Computed values

Q: What does harmonic transition-state theory on optB88-vdW//rev-vdW-DF2 give for CH₃C(C)CH* → CH₃C(C)C* + H* on Ru(10-15) (remark: the same calculation in rev-vdW-DF2 missed its lab check on barriers)?
A: The log10 of the rate constant of the forward reaction in s⁻¹ at 200 °C is 0.5, the log10 of the rate constant of the forward reaction in s⁻¹ at 300 °C is 2.8, the log10 of the rate constant of the forward reaction in s⁻¹ at 400 °C is 4.4 and the log10 of the reverse rate coefficient in s⁻¹ per surface site at 300 °C, for unit coverages of the reacting species is 4.7.